Simulation summary

- MoN (molybdenum mononitride) [C2/m]: DFT-LDA (remark: doubtful: it includes the strain energy of another functional's geometry) energy relative to the P63/mmc phase 342.1 meV per atom
- rock-salt GaTe [Fm-3m]: rev-vdW-DF2 (remark: doubtful) energy relative to the P63/mmc phase 90.85 meV per atom
- γ-copper(I) bromide, I-4m2 starting geometry: DFT (r2SCAN) (remark: doubtful: it includes the strain energy of another functional's geometry) energy relative to the P63/mmc phase -56.47 meV per atom
- CuSe [P4/nmm]: DFT-LDA (remark: doubtful: it includes the strain energy of another functional's geometry) energy relative to the P63/mmc phase 10.95 meV per atom
- GeC (germanium carbide) [P-6m2]: PET-MAD-S 1.6 (machine-learned potential) (remark: doubtful: it includes the strain energy of another functional's geometry) energy relative to the P63/mmc phase 876.6 meV per atom
- BN (boron nitride) [P-6m2]: DFT-LDA (remark: doubtful: it includes the strain energy of another functional's geometry) energy relative to the P63/mmc phase -2.17 meV per atom
- cubic diamond (carbon): AIREBO (force field) (remark: doubtful: it includes the strain energy of another functional's geometry) energy relative to the P63/mmc phase -3.54 meV per atom
- BaCO3 [C2/m]: PBE+D3 (remark: doubtful: it includes the strain energy of another functional's geometry) energy relative to the P63/mmc phase -61.75 meV per atom
- A15 Cr3Pt [Pm-3n], started as P42/mmc: SevenNet-l3i5 (machine-learned potential) energy relative to the P63/mmc phase -24.28 meV per atom
- rock salt zirconium monoarsenide: DFT (r2SCAN) (remark: doubtful: it includes the strain energy of another functional's geometry) energy relative to the P63/mmc phase 66.72 meV per atom
- β-quartz GeO2 [P6222]: DFT-LDA (remark: doubtful: it includes the strain energy of another functional's geometry) energy relative to the P63/mmc phase -74.11 meV per atom
- InS [P63/mmc], started as wurtzite: LDA (VWN) (remark: doubtful: it includes the strain energy of another functional's geometry) energy relative to the P63/mmc phase 184.8 meV per atom
- Na2O [Fm-3m]: MACE-MPA-0 (machine-learned potential) energy relative to the P63/mmc phase -162.6 meV per atom
- Cu [Cmcm]: EAM (force field) energy relative to the P63/mmc phase 134.4 meV per atom
- Hf2N2S [P-3m1]: SevenNet-l3i5 (machine-learned potential) energy relative to the P63/mmc phase 19.79 meV per atom
- B3 hafnium nitride: DFT-LDA (remark: doubtful: it includes the strain energy of another functional's geometry) energy relative to the P63/mmc phase 372.3 meV per atom